DFT results

potarite (PdHg), spin-orbit: if heavy
functional: the Boltzmann equation for a metal (r2SCAN, scaled by Ziman's formula, with PBEsol's spin-orbit correction)
ρph(77 K) from Ziman's formula (r2SCAN, with any SOC correction): 0.94 μΩ-cm

Sc5Sn3O (space group P63/mcm), spin-orbit: if heavy
functional: the Boltzmann equation for a metal (r2SCAN, scaled by Ziman's formula, with PBEsol's spin-orbit correction)
ρph(77 K) from Ziman's formula (r2SCAN, with any SOC correction): 13.68 μΩ-cm

HfTiSi2Te2 (space group P4mm, No. 99), spin-orbit: if heavy
functional: the Boltzmann equation for a metal (r2SCAN, scaled by Ziman's formula, with PBEsol's spin-orbit correction)
ρph(77 K) from Ziman's formula (r2SCAN, with any SOC correction): 2.35 μΩ-cm

AcMg2Cd4 (space group I4/mmm, No. 139)
functional: the Boltzmann equation for a metal (r2SCAN, scaled by Ziman's formula, with PBEsol's spin-orbit correction)
ρph(77 K) from Ziman's formula (r2SCAN, with any SOC correction): 5.51 μΩ-cm

Sc5As4Te (space group Immm, No. 71)
functional: the Boltzmann equation for a metal (r2SCAN, scaled by Ziman's formula, with PBEsol's spin-orbit correction)
ρph(77 K) from Ziman's formula (r2SCAN, with any SOC correction): 2.35 μΩ-cm

Pd2CuSn (space group P4/mmm), spin-orbit: if heavy
functional: the Boltzmann equation for a metal (r2SCAN, scaled by Ziman's formula, with PBEsol's spin-orbit correction)
ρph(77 K) from Ziman's formula (r2SCAN, with any SOC correction): 2.30 μΩ-cm

LuMg2N2 (space group P-3m1), spin-orbit: if heavy
functional: the Boltzmann equation for a metal (r2SCAN, scaled by Ziman's formula, with PBEsol's spin-orbit correction)
ρph(77 K) from Ziman's formula (r2SCAN, with any SOC correction): 2.38 μΩ-cm

LuScTe2 (space group P-3m1, No. 164), spin-orbit: if heavy
functional: the Boltzmann equation for a metal (r2SCAN, scaled by Ziman's formula, with PBEsol's spin-orbit correction)
ρph(77 K) from Ziman's formula (r2SCAN, with any SOC correction): 9.28 μΩ-cm

SrPtAl4Si2 (space group P4/mmm, No. 123), spin-orbit: if heavy
functional: the Boltzmann equation for a metal (r2SCAN, scaled by Ziman's formula, with PBEsol's spin-orbit correction)
ρph(77 K) from Ziman's formula (r2SCAN, with any SOC correction): 3.63 μΩ-cm

K5Na2Ca2Te3 (space group P-3m1, No. 164), spin-orbit: if heavy
functional: the Boltzmann equation for a metal (r2SCAN, scaled by Ziman's formula, with PBEsol's spin-orbit correction)
ρph(77 K) from Ziman's formula (r2SCAN, with any SOC correction): 2.94 μΩ-cm

NaPtIr2O6 (space group Cmmm, No. 65), spin-orbit: if heavy
functional: the Boltzmann equation for a metal (r2SCAN, scaled by Ziman's formula, with PBEsol's spin-orbit correction)
ρph(77 K) from Ziman's formula (r2SCAN, with any SOC correction): 3.89 μΩ-cm

Hf2CBr2 (space group P-3m1, No. 164), spin-orbit: if heavy
functional: the Boltzmann equation for a metal (r2SCAN, scaled by Ziman's formula, with PBEsol's spin-orbit correction)
ρph(77 K) from Ziman's formula (r2SCAN, with any SOC correction): 7.13 μΩ-cm

HfNbMoGa2 (space group Cmmm, No. 65), spin-orbit: if heavy
functional: the Boltzmann equation for a metal (r2SCAN, scaled by Ziman's formula, with PBEsol's spin-orbit correction)
ρph(77 K) from Ziman's formula (r2SCAN, with any SOC correction): 2.88 μΩ-cm

YTh3C2As2 (space group R3m, No. 160)
functional: the Boltzmann equation for a metal (r2SCAN, scaled by Ziman's formula, with PBEsol's spin-orbit correction)
ρph(77 K) from Ziman's formula (r2SCAN, with any SOC correction): 15.34 μΩ-cm

Hf2ZrB2C2 (space group R3m, No. 160), spin-orbit: if heavy
functional: the Boltzmann equation for a metal (r2SCAN, scaled by Ziman's formula, with PBEsol's spin-orbit correction)
ρph(77 K) from Ziman's formula (r2SCAN, with any SOC correction): 1.01 μΩ-cm

KBaCu2Sb2 (space group P-3m1), spin-orbit: if heavy
functional: the Boltzmann equation for a metal (r2SCAN, scaled by Ziman's formula, with PBEsol's spin-orbit correction)
ρph(77 K) from Ziman's formula (r2SCAN, with any SOC correction): 3.90 μΩ-cm